First-principles data

Task: estimate the HSEsol result for CdCa₄Ba in P4/mmm, No. 123 (+3% isotropic strain within the (001) plane).
Answer: electronic density of states near the Fermi level (within about 0.2 eV) 0.872 states/eV per atom

Q: What does vdW-DF3-opt2 give for W₅Nb₂ in R3̄m, No. 166?
A: The atomic volume is 16.3 Å3/atom.